| crystal | case | method | remark | result |
|---|---|---|---|---|
| hydroxylated (101) face of α-cristobalite SiO2 with 4.9 OH nm⁻² present as single silanols | band of the O-H stretch of OH bonded to Hf and Si (one mode per cell) at the reacting site before the step Hf-O-H* + InMe3 → Hf-O-InMe2* + CH4 (earlier: HfCl4 binds at O-H and loses Cl as HCl, then H2O replaces the grafted group's Cl with OH, releasing HCl (three times)), slab model with a cell area of 1.6 nm² | PBEsol | not checked against measurements | infrared intensity (per cell, field normal to the surface) 23 km/mol |
| surface-hydroxylated m-HfO2(-111) (2.3 OH_t and 2.3 OH_br per nm²) | N atom (in C12H30N4W; bonded to C and W) of reacted W(NtBu)2(NMe2)2 (turned into C12H31N4OW (with OH from the slab, on Hf and O)), adsorbed at a surface density of 0.57 × 10¹⁴ per cm² | PBEsol ΔSCF on r²SCAN+rVV10 geometries | its lab check passed, but had no case like this; other products may be lower | core-level N 1s binding energy (from the vacuum level of the adsorbate-free surface, calibrated to one measured line) 402.64 eV |